compound  symmetry  case  functional  remark  surface energy [J/m2]  experiment
TiO2  P6222  (11-20) surface, 9.5 Å film  DFT-PBEsol  -  0.65  TiO2 (rutile, P42/mnm): mean surface energy 2.2 J/m² (surface enthalpy)
Al1 As1 Ga2 Sb2  P3m1, No. 156  (11-20) surface, 6.4 Å slab  DFT-r2SCAN  -  0.62  -
Au1 Cd1 Mg2  Fm-3m, No. 225  (1 1 0) surface, 7.1 Å slab  MACE-MPA-0 (machine-learned potential)  -  0.57  -
O4 Ti1 Zr1  P21, No. 4  (0 0 1) surface, 15.2 Å slab  vdW-DF-cx  doubtful: it includes the strain energy of another functional's geometry  2.62  -
As1 Ta1  I41md, No. 109  (1 0 0) surface, 6.9 Å slab  PET-OMat-S (machine-learned potential)  -  2.18  -
As1 Ga1  -  (1 1 0) surface, 18.3 Å slab  DFT-PBE  -  0.57  surface energy 0.87 J/m² ((110) face, fracture energy, fracture experiments)
Hf1 Ti3  Imm2, No. 44  (1 0 0) surface, 4.5 Å slab  revPBE  doubtful: it includes the strain energy of another functional's geometry  1.81  -
O4 Ti1 V1  P-421m, No. 113  (1 0 0) surface, 4.6 Å slab  PW91  doubtful: it includes the strain energy of another functional's geometry  0.75  -
wurtzite InP  P63mc, No. 186  (11-20) surface, 8.4 Å slab  DFT-r2SCAN  -  0.64  InP (F-43m): surface energy 0.86 J/m² (single crystal, (110) face, indentation bend fracture)
Eu1 O2 Sr1  P4/mmm, No. 123  (1 1 0) surface, 10.3 Å slab  PET-OMat-S (machine-learned potential)  -  0.35  -
Pb2 S1 Se1  P4mm, No. 99  (1 1 0) surface, 9.2 Å slab  DFT (LDA)  doubtful: it includes the strain energy of another functional's geometry  0.35  -
Al1 As3 B1 In1  Imm2, No. 44  (1 0 0) surface, 3.8 Å slab  revPBE+D3(BJ)  doubtful: it includes the strain energy of another functional's geometry  0.82  -